DFT results

monoclinic GaAtCl (C2/m, No. 12) by r2SCAN+rVV10 => zz component of the Cl electric-field-gradient tensor in its principal axis system 17.2 ×10²¹ V/m², Cl-site field-gradient asymmetry parameter 0.01, unsigned quadrupole coupling constant (QCC) of Cl 34.0 MHz, highest Cl NQR frequency 17.0 MHz